- the gas-phase silylation InCl3 + Si2Cl6 → In(SiCl3)Cl2 + SiCl4: transition-state theory with Eckart tunneling on ωB97M-V//ωB97X-D3(BJ) (remark: not checked against measurements) log10(k∞/k_coll) at 100 °C -24.8, log10(k∞/k_coll) at 200 °C -20.9, log10(k∞/k_coll) at 300 °C -18.3, log10(k∞/k_coll) at 400 °C -16.4
- gas-phase abstraction Pt(CH3)2(cod) + O → Pt(cyclo[CH2CH2CHCHCH2CHCHCH])(CH3)2 + OH, cod: 1,5-cyclooctadiene: transition-state theory with Eckart tunneling on ωB97M-V//ωB97X-D3(BJ) (remark: not checked against measurements; overstated, as the saddle lies below the reactants) log10(k∞/k_coll) at 100 °C -0.1, log10(k∞/k_coll) at 200 °C -0.4, log10(k∞/k_coll) at 300 °C -0.8, log10(k∞/k_coll) at 400 °C -1.1